Computed values

Crystal  Space group  Case  Functional  Result
Mg2TcH7  C2/c  -  r2SCAN  ρ 3.09 g/cm³; energy above the convex hull of competing phases -22 meV per atom; crystal binding energy relative to isolated atoms 2.88 eV per atom
monoclinic YCCl  C2/m  -  r²SCAN+rVV10  ρ 3.82 g/cm³; crystal binding energy relative to isolated atoms 6.00 eV per atom; D(EF) 0.238 per eV per atom
orthorhombic Co3TeCl4  I212121  -  r²SCAN+U  heat of formation -0.7 eV per atom
tetragonal lithium gallium telluride (LiGaTe2)  P41212  -  r²SCAN+rVV10  ρ 4.48 g/cm³; energy above the convex hull of competing phases 54 meV per atom; crystal binding energy relative to isolated atoms 3.08 eV per atom
hexagonal Zr3Rh4Sn2  P-62m  -  r2SCAN  net magnetization 0.0 μB per atom
cubic Mn3SnB  Pm-3m  -  r2SCAN  maximum local magnetic moment 3.22 μ_B; μ_0M_s 1.65 T; Fermi-level spin polarization magnitude 24 %; FM stabilisation energy against the most favourable competing order 71 meV per magnetic atom
orthorhombic Cs2AgP  Cmcm  -  PBE  cell volume per atom 36 Å³ per atom
monoclinic CaBeVN3  Cc  -  r2SCAN  net magnetization 0.0 μB per atom
cubic VRh6GaH2  Fm-3m  -  r2SCAN  calculated band gap Eg 0.0 eV
hexagonal CaAuSb  P63/mmc  -  r2SCAN  heat of formation -0.9 eV per atom
tetragonal Li3AuSe2  P42/mcm  -  HSE06  calculated minimum direct energy gap 3.38 eV
BaSnF4  P4/nmm  -  PBE  cell volume per atom 19 Å³ per atom
orthorhombic MoBe (111) surface  Cmcm  -  r2SCAN  vacuum work function 4.8 eV
rhombohedral Ca2Ir3Be  R-3m  -  r2SCAN  cell volume per atom 17 Å³ per atom
triclinic Li7CuF9  P1  bands: r2scan  constrained RPA (on r²SCAN's bands without spin)  cRPA Hubbard U for the frontier d bands 6.7 eV; cRPA U/W ratio of the frontier d bands 100.46; energy cost of moving an electron between two ions divided by the hopping broadening of its orbitals 107.45
hexagonal Ni3GaSb  P-6m2  -  r2SCAN  calculated band gap Eg 0.0 eV